DFT results

complex of aluminum and an adjacent fourfold-coordinated vacancy in HfO2 with Δμ(O) set to −3 eV by VASP (HSE06 single points, Freysoldt) → depth of the first electron 1.71 eV, relaxation energy of the first electron 1.40 eV, correlation energy U 0.250 eV